Simulation summary

Crystal; Symmetry; System; Functional; Remark; Result
SrSF; C2/m; -; SOGGA; without LO-TO splitting; highest Γ-point phonon frequency 513 cm⁻¹
PdZr2N; R-3m; with the lattice vectors of Ti2PdN; DFT-HSE06; -; calculated band gap 0.00 eV